Simulation summary

## SnSeS (I212121)
PET-OMat-S+D3(BJ) (machine-learned potential) results
remark: doubtful: it relaxed to a cell whose proportions differ from the given one's by over 8%
energy of mixing from SnSe2 and SnS2 in the I-42d structure: 3.198 meV/atom